When the band of the symmetric Si-Cl stretch of Cl bonded to Si (mixed with the Si-Si stretch of SiH bonded to two Cl and Si; one mode per cell) at the reacting site after the step SiH2Cl2(g) → SiHCl2* + H* (at the two atoms of one dimer (bare Si and bare Si)) on bare Si(001)-2×1 (2.4 nm² cell) is calculated with r2SCAN+rVV10 (remark: the product may have lower forms), the d_avg of the bonds involved in the stretching mode is 2.052 angstrom, the Cartesian IFC between the bonded atoms in the bond direction is 14.7 eV/Å² and the relative weight of the specified vibration in the band is 50 %.
When the band of the O-H stretch of weakly hydrogen-bonded OH bonded to Si (one mode per cell) at the reacting site after the step O-MoCl4* + H2O → O-MoCl3(OH)* + HCl (earlier: MoCl5 binds at O-H and loses Cl as HCl) on hydroxylated α-cristobalite SiO2(101) (single silanols, 4.9 OH/nm²) (1.6 nm² cell) is calculated with DFT-PBEsol (remark: the product may have lower forms), the d_avg of the bonds involved in the stretching mode is 0.994 angstrom.